Simulation summary

HSEsol run on hexagonal Ti3Ni3GeSi2 (10-10) [P-62m], 5.3 Å film (remark: doubtful: it includes the strain energy of another functional's geometry) finished: surface energy = 3.10 J/m²
PET-OMAD-S (machine-learned potential) run on trigonal BaLaAl2Ge2 (11-20) [P-3m1], 4.3 Å film finished: surface energy = 0.85 J/m²
SevenNet-l3i5 (machine-learned potential) run on CaTcF6 [Fm-3m], (001) surface, 8.3 Å film finished: surface energy = 0.30 J/m²
HSE run on monoclinic Y5CS5 (100) [C2/m], 11.5 Å film (remark: doubtful: it includes the strain energy of another functional's geometry) finished: surface energy = 1.33 J/m²
BEEF-vdW run on trigonal NaRhS2 (11-20) [P-3m1], 10.8 Å film finished: surface energy = 0.99 J/m²
r²SCAN+SOC run on trigonal Rh2Pt (0001) [P-3m1], 19.9 Å film finished: surface energy = 2.45 J/m²
r²SCAN run on tetragonal Mg4ZrAg5 (110) [P4/mmm], 8.9 Å film finished: surface energy = 1.08 J/m²
PET-MAD-S 1.6 (machine-learned potential) run on orthorhombic YZr5Zn6 (001) [Immm], 7.1 Å film finished: surface energy = 1.84 J/m²
r²SCAN+SOC run on tetragonal ScHf4Rh5 (110) [P4/mmm], 4.6 Å film (remark: doubtful: it includes the strain energy of another functional's geometry) finished: surface energy = 1.60 J/m²
r²SCAN run on tetragonal HfTi2Ge2 (100) [P4/mbm], 10.4 Å film finished: surface energy = 2.27 J/m²
HSE run on PdPtGe [P63mc], (10-10) surface, 10.6 Å film (remark: doubtful: it includes the strain energy of another functional's geometry) finished: surface energy = 1.77 J/m²
optB88-vdW run on monoclinic Pt3Sn4 (001) [C2/m], 10.8 Å film (remark: doubtful: it includes the strain energy of another functional's geometry) finished: surface energy = 0.81 J/m²